Crystal, Symmetry, Case, Method, Remark, Result
orthorhombic Cs4Na2Li2TeSe3, Fmm2, under an applied pressure of 6 GPa, r2SCAN, without LO-TO splitting, highest optical phonon frequency at Γ 353 cm^-1
Zr3N4, R-3m, -, PBEsol, without LO-TO splitting, highest optical phonon frequency at Γ 684 cm^-1
GeSSe, I212121, -, PBEsol+D3, -, harmonic mean of the directional hole effective masses 1.282 m₀
orthorhombic HfSiGe2O8, Cmmm, lattice fixed to that of HfTiGe2O8, r2SCAN, -, theoretical bandgap 2.41 eV
trigonal lanthanum lutetium oxide La3LuO6, P3m1, -, r2SCAN+D3(BJ), -, "frequency of the lowest Γ-point optical mode (negative values denote imaginary frequencies) 60.66 cm^-1; orientationally averaged electronic relative permittivity ε_r,∞ 4.431; directionally averaged long-wavelength refractive index 2.105; refractive index difference n_e − n_o -0.031"
orthorhombic Zr-Mo-W compound Zr6MoW3, Amm2, -, PET-MAD-S 1.6 (machine-learned potential), -, frequency of the lowest Γ-point optical mode (negative values denote imaginary frequencies) -25.47 cm^-1
WCr2, Fd-3m, -, HSE06, without LO-TO splitting, highest optical phonon frequency at Γ 426 cm^-1
rhombohedral scandium oxide Sc3O, R-3c, -, SevenNet-0 (machine-learned potential), -, G_H 21.40 GPa; E_VRH 60.32 GPa; elastic modulus C11 139.3 GPa; elastic modulus C12 97.27 GPa; elastic modulus C13 89.18 GPa; elastic modulus C33 165.3 GPa